We ran PBE0-D3(BJ)/SMD//B3LYP-D4 on the aqueous cleavage of the Nb-N bond of NbO(OH)2-NHNbO(OH)2 (a cluster model of the oxidised surface of a nitride of Nb) by HF (3 further explicit waters, etchant at 1 mol/L, a path on which the metal first binds the new group) (remark: this method missed its lab check; includes the metal's uptake of water; the metal may hold too few waters; forms with a further bridge, which can be much lower, were left out) and found that its Gibbs free energy of the reactant complex relative to the separated reactants at 25 °C is -33.6 kJ mol⁻¹, its Gibbs free energy of the intermediate (bond intact, new non-water ligand on the metal) relative to the separated reactants at 25 °C is -74.9 kJ mol⁻¹, its Gibbs free energy ΔG at 25 °C of the second transition state, in which the Nb–N bond breaks and H is transferred, referenced to infinitely separated reactants is -40.6 kJ mol⁻¹ and its Gibbs free energy of the product complex relative to the separated reactants at 25 °C is -112.8 kJ mol⁻¹.

When a Ru interstitial (Ru<sub>i</sub>) in monoclinic ZrO<sub>2</sub> (P2<sub>1</sub>/c) (minimum-energy geometry along the jump path) is calculated with hybrid DFT (HSE06) (remark: a rival form or path lies close; not checked against measurements), the V<sub>rel</sub> (q = +4, E<sub>F</sub> = VBM) is 12.4 Å3 and the relaxation volume of the defect with charge +4, electron chemical potential at the CBM is 10.1 Å3.

When interstitial O near the interface of amorphous HfO2 on amorphous In3GaZn2O8 (1.8 Å into the amorphous In3GaZn2O8 from interface 1, bonded to 1 Hf + 1 O at charge +2, bonded to 1 Hf + 2 Zn at charge -2) is calculated with hybrid DFT (HSE06) (remark: one site in one model; its depth differs with its charge), the net spin moment, q = +2 is 2 μ_B, the d(O–O), shortest bond of the O atom, q = +2 is 1.189 Å, the IAO charge on the oxygen atom (q = +2) is 0.06 e and the largest atomic Hirshfeld spin population, on O, charge state +2 is 0.90 μ_B.

When gaseous ICl2⁻ (singlet, anion of: iodine dichloride) is calculated with ωB97X-D3(BJ), the harmonic normal-mode frequency no. 1 of 4 counted from the lowest is 111 1/cm, the harmonic normal-mode frequency no. 2 of 4 counted from the lowest is 112 1/cm, the harmonic normal-mode frequency no. 3 of 4 counted from the lowest is 233 1/cm and the harmonic normal-mode frequency no. 4 of 4 counted from the lowest is 272 1/cm.

When an isolated As⁰–Pd⁰ atom pair (putative electronic ground state) is calculated with scalar-relativistic r2SCAN, the energy spacing of the two most stable electronic configurations identified at an interatomic distance of 2.2 Å is 0.24 eV.

We ran r2SCAN+rVV10 on the reaction Si-H + NH3 → Si-NH2 + H2 of one molecule with one Si-H bond in Si<sub>40</sub>C<sub>44</sub>H<sub>60</sub> model of a-SiC:H at 42 at% H (at one 1.48 Å bond picked as typical, with the attacked Si bonded to 1 H, 1 C and 2 Si, and the leaving H to 1 Si) (remark: the glass is a bond-switching model; a higher saddle may lie on the way) and found that its ZPE of the transition state minus that of the free gas and the empty glass is 0.01 eV.

When an oxygen divacancy (Va<sub>O</sub>–Va<sub>O</sub>) in α-Al<sub>2</sub>O<sub>3</sub> (charge -1, spin 1/2, about Ci symmetry, nucleus: Al with 5 O at 1.88 to 1.98 Å, 2.86 Å from the atom with the most spin, mean of 2 alike) is calculated with r2SCAN on HSE06 geometries, the Voronoi atomic spin population ρ is 0.021 electrons.

We ran a collision-limit estimate on PBE0-D3(BJ) on the gas-phase reaction WEt6 → WEt5 + Et (remark: not checked against measurements) and found that its log10 of an upper bound on the high-pressure rate constant in s⁻¹ at 200 °C is 9.8 and its log10 of an upper bound on the high-pressure rate constant in s⁻¹ at 300 °C is 11.9.

When (Zn, Si)-codoped w-AlN with Zn on 8.33% and Si on 8.33% of cation sites (relaxed lattice parameters and positions (zero stress), one Al<sub>40</sub>Zn<sub>4</sub>Si<sub>4</sub>N<sub>48</sub> SQS, no configurational averaging) is calculated with DFT-PBEsol (remark: the same calculation in r2SCAN+rVV10 missed its lab check), the k<sub>t</sub>^2 is 6.4 %.

We ran hybrid DFT (HSE06) on Al_Ti in TiN(111)/o-Hf<sub>0.5</sub>Zr<sub>0.5</sub>O<sub>2</sub>/TiN(111) (O excess of 5.6 nm⁻²) (electrode termination layer at interface 1, bonded to 3 N and 3 O atoms, sheet density 6.3×10¹³/cm²) (remark: one site in one model; run without spin; only its sign was checked against measurements) and found that its electron Schottky barrier shift (positive if the effective work function rises) is -0.05 eV.

When gaseous CuCl(C2H4) (name: chloro(ethylene)copper) is calculated with B2GP-PLYP-D3(BJ)//ωB97X-D3(BJ) (remark: not checked against measurements), the first vertical ionization energy is 9.53 eV, the VEA is 0.04 eV, the adiabatic EA is 0.44 eV and the vertical electron detachment energy of the anion is 1.25 eV.

When HfCp2Me2 adsorbed on bare Ru(0001) (coverage 0.99 per nm², reacted: split into HfC11H13 (on Ru) and CH3 (on Ru), 1 Hf-C bond opened and 1 Hf-H bond formed) is calculated with vdW-DF2 (remark: the same calculation in r2SCAN+rVV10 missed its lab check; other products may be lower), the ΔE<sub>ads</sub>, reactive, from the gas phase (exothermic < 0) is -0.62 eV.

When gaseous PtO2⁻ (doublet, anion of: platinum dioxide) is calculated with ωB97X-D3(BJ), the Pt partial atomic charge (Hirshfeld) is 0.01 e, the charge on each oxygen atom by Hirshfeld partitioning is -0.51 e, the Hirshfeld ρ<sub>s</sub>(Pt) is 0.46 and the Hirshfeld N<sub>α</sub> − N<sub>β</sub> for each O atom is 0.27.

When an O atom (bonded to 1 Ga and 2 Zn at 1.82 to 1.95 Å) in amorphous In-Ga-Zn oxide (In:Ga:Zn = 1:1:2) (defect-free, quenched sample 4) is calculated with LAK on r2SCAN geometries (remark: such values missed their lab check; a learned potential made the glass), the ¹⁷O NMR quadrupolar coupling parameter C_Q is 4.04 MHz.

When the second transition state in the aqueous cleavage of the Ge-Si bond of Ge(OH)2F-SiH3 (a cluster model of SiGe) by HF (3 further explicit waters, etchant at 1 mol/L, associative path; at this point: Ge-Si breaks and H transfer) is calculated with ωB97M-V/SMD//B3LYP-D4, the Ge-Si WBO (bond to leaving group) is 0.39, the q<sub>IAO</sub>(central Ge) is 1.60 e and the IAO partial charge of the leaving silicon atom is 0.57 e.

When gaseous BiPh⁺ (doublet, cation of: phenylbismuth) is calculated with ωB97X-D3(BJ), the centre-to-ligand Bi–C distance is 2.120 Å.

We ran binary-encounter-Bethe (BEB) theory on Hartree-Fock orbitals with an ωB97M-V threshold on gaseous SiBr(OMe)3 (name: bromotrimethoxysilane) (remark: not checked against measurements) and found that its total electron-impact ionization cross section at 12 eV is 0.432 Å², its total electron-impact ionization cross section at 15 eV is 1.99 Å², its total electron-impact ionization cross section at 20 eV is 5.57 Å², its total electron-impact ionization cross section at 30 eV is 11.5 Å², its total electron-impact ionization cross section at 50 eV is 16.9 Å² and its total electron-impact ionization cross section at 70 eV is 18.3 Å².

We ran DFT-PBEsol on monoclinic (P21/c) Hf0.5Zr0.5O2 with Sn on 6.25% of the cation sites and uncompensated vacancies on 3.12% of the O sites (stress-free, one quasi-random Hf15Zr15Sn2O62 cell) (remark: not checked against measurements) and found that its mean static dielectric constant at fixed strain is 21.0, its orientationally averaged ε<sub>∞</sub> is 5.37, its ε<sub>min</sub>^S (static, smallest principal value) is 17.6, its intermediate principal static dielectric constant (strain-clamped) is 21.9 and its maximum principal value of the clamped static dielectric tensor (constant strain) is 23.5.

When the reaction NH2* + H* → NH3(g) (recombinative desorption) at two neighbouring top atoms (Ga-NH2 and Ga-H) on otherwise H-terminated GaN(0001) with one In atom substituted at the nearest equivalent top-layer site not bonded to the reaction site (three-quarters of the surface atoms H-terminated, A = 1.05 nm² per cell) is calculated with rev-vdW-DF2//r2SCAN+rVV10 (remark: r2SCAN+rVV10 missed its lab check on barriers), the reaction barrier is 1.16 eV, the backward barrier from the adsorbed products is 0.46 eV and the overall energy barrier including desorption (largest rise from any state to a later one) is 2.34 eV.

We ran r2SCAN+rVV10 on the ligand transfer F* + SiHCl(CH3)2 → H* + SiFCl(CH3)2, which hands H to a top Zn atom (originally bonded to 4 F and 1 O) on fluorinated wurtzite ZnO(10-10) with 11.9 F/nm² (1.34 nm^2 surface supercell) (remark: this method missed its lab check on barriers; other bonds change too; the surface is metastable, as it has a lower form) and found that its activation energy from the adsorbed state is 0.60 eV, its transition state energy with respect to the separated reactants is -0.05 eV, its backward barrier from the adsorbed product state is 0.91 eV and its overall barrier including desorption (largest rise from any state to a later one) is 0.87 eV.

We ran optB88-vdW//rev-vdW-DF2 on the reaction CH2NC* → CH2* + CN* on Si-terminated MnP-type RhSi(011) (axes b < a < c) (remark: not checked against measurements) and found that its surface reaction energy ΔE, each adsorbate in its own cell is 0.09 eV.

When a Zn atom (with a share of the trapped electrons; neighbours O at 1.94, 2.03 and 2.07 Å; nearest metal Zn at 2.59 Å; 4.35 Å from the defect) at interstitial H (charge -1; as a hydroxyl; nearest metals Zn at 2.3 Å, Zn at 2.4 Å, Ga at 2.6 Å, Ga at 2.6 Å and Ga at 2.9 Å) in a-Ga-Zn-O (cation ratio Ga:Zn = 1:2) is calculated with HSE06 ΔSCF on r2SCAN geometries (remark: not checked against measurements; a learned potential made the glass; metals trap two of the electrons, and in HSE06 such forms are almost never as stable as charge +1; without the cell's charged background, about 0.2 eV higher per unit of positive charge), the Zn 2p core-level binding energy shift relative to the Zn average in the defect-free film is -0.07 eV.

When an ordered monolayer of the alkyne C20H38 (Si-H* + R-C≡CH → Si-CH=CHR*, R = octadecyl) on Si(100)-(2×1):H with one H per dimer Si (3.38 molecules/nm², 2 per cell) is calculated with BEEF-vdW on rev-vdW-DF2 geometries (remark: this kind of calculation missed its lab check; such changes were mostly too negative), the coating-induced work function change Δφ from the vacuum level shift under flat-band conditions is -0.87 eV.

We ran rev-vdW-DF2 on Si-precovered Mo(321) (16.2 × 10¹⁴ Si cm⁻²): H<sub>2</sub>* → 2 H* (cell cross-section 1.11 nm^2) (remark: this method missed its lab check on clean surfaces' barriers; it binds differently on the clean surface) and found that its ΔE<sub>a</sub>,app (covered − clean), with gas-phase reference states is 1.04 eV.

When an α-In2Se3-type monolayer of Ga2S3 at the transition state of uniform reversal with its dipole like the polar form's (the polar form is taken with its fourfold metal below and sixfold above, in an applied vertical field D/ε0, positive upward, atoms held fixed) is calculated with r2SCAN+rVV10 (remark: not checked against measurements), the E − E<sub>polar</sub> at -2 V/nm is 108.61 meV per 5-atom cell, the E − E<sub>polar</sub> at -1 V/nm is 100.48 meV per 5-atom cell, the E − E<sub>polar</sub> at -0.4 V/nm is 95.59 meV per 5-atom cell, the E − E<sub>polar</sub> at 0 V/nm is 92.32 meV per 5-atom cell, the E − E<sub>polar</sub> at 0.4 V/nm is 89.05 meV per 5-atom cell and the E − E<sub>polar</sub> at 1 V/nm is 84.13 meV per 5-atom cell.

We ran scalar-relativistic CCSD(T) on an isolated Be⁰–Cs⁰ atom pair (pair energy minus the sum of the isolated-atom energies, lowest state found) (remark: not checked against measurements) and found that its E<sub>int</sub> at R = 0.4 Å is 908.3 eV, its E<sub>int</sub> at R = 0.45 Å is 682.3 eV, its E<sub>int</sub> at R = 0.5 Å is 521.0 eV, its E<sub>int</sub> at R = 0.6 Å is 312.4 eV, its E<sub>int</sub> at R = 0.7 Å is 195.0 eV and its E<sub>int</sub> at R = 0.8 Å is 128.1 eV.

We ran optB88-vdW//r2SCAN+rVV10 on an inhibitor layer of butanethiol (bound by BuSH + NH2* → C4H9S* + NH3) on α-cristobalite SiO2(101) with 4.9 NH2 per nm² (1.63 nm² cell) (remark: r2SCAN+rVV10 missed its lab check on layers' densities and losses; the slab has a lower form; this layer may not form) and found that its coverage at saturation, defined by site exhaustion or by further molecules gaining over 0.5 eV less than the first is 4.9 molecules per nm².

When an As_2O≡Ga• centre near the interface of Al<sub>2</sub>O<sub>3</sub> on cation-terminated In<sub>0.5</sub>Ga<sub>0.5</sub>As(001) (interface 2: In<sub>0.5</sub>Ga<sub>0.5</sub>As(001)/Al<sub>2</sub>O<sub>3</sub>, lower In<sub>0.5</sub>Ga<sub>0.5</sub>As face, cation termination, 0.3 Å into In<sub>0.5</sub>Ga<sub>0.5</sub>As) is calculated with DFT (r2SCAN) (remark: one site in one model; its depth differs with its charge; the same calculation in HSE06 failed its lab check on Si and SiC), the effective correlation energy U_eff at charge state 0 is -0.18 eV.

When a stack of two α-In<sub>2</sub>Se<sub>3</sub>-type Ga<sub>2</sub>Se<sub>3</sub> quintuple layers in the AcBbA BcCaB configuration with their tetrahedrally coordinated sides toward the van der Waals gap (site letters run upward through the stack, cations lowercase and anions uppercase) is calculated with optB86b-vdW (remark: not checked against measurements; sensitive to the choice of valence shells), the distance from the top atomic plane of the lower layer to the bottom atomic plane of the upper layer is 3.207 Å.

When a Zn atom (bonded to 4 O; 3.82 Å from the defect) at an O vacancy (charge +2; the missing O was bonded to 4 Zn; nearest metals Zn at 2.3 Å, Zn at 2.7 Å, Zn at 2.8 Å, Zn at 3.4 Å and Zn at 3.7 Å) in a-Ga-Zn-O (cation ratio Ga:Zn = 1:5) is calculated with LAK on r2SCAN geometries (remark: such values missed their lab check; a learned potential made the glass), the ⁶⁷Zn quadrupolar coupling constant C_Q is -26.3 MHz.

When a B interstitial (B<sub>i</sub>) in rhombohedral LaAlO<sub>3</sub> (minimum-energy geometry along the jump path) is calculated with hybrid DFT (HSE06) (remark: rough, as the host's stress is far from linear; a rival form or path lies close; depends on the cell's size; not checked against measurements), the V<sub>rel</sub> (q = +3, E<sub>F</sub> = VBM) is 15.8 Å3 and the relaxation volume of the defect with charge +3, electron chemical potential at the CBM is 11.4 Å3.

We ran rev-vdW-DF2 on solid Zn(C9H7N2)2 (C9H7N2 has SMILES c1ccc(-c2ccc[n-]2)nc1) (molecular crystal, space group P41212, 4 formula units per primitive cell) (remark: this method missed its lab check on differences between like compounds; this functional's sublimation energies depend on the pseudopotentials) and found that its static sublimation energy without vibrational contributions is 146.5 kJ mol⁻¹, its sublimation enthalpy at 298 K from the static energy with a −2RT correction is 141.6 kJ mol⁻¹, its crystal dissociation energy into unrelaxed monomers is 150.3 kJ mol⁻¹ and its energy change upon gas-phase geometry optimization of a molecule extracted from the crystal is -3.8 kJ mol⁻¹.